DFT results

Na3Br2Cl (Cmcm) | SevenNet-l3i5 (machine-learned potential) | bulk modulus: 20 GPa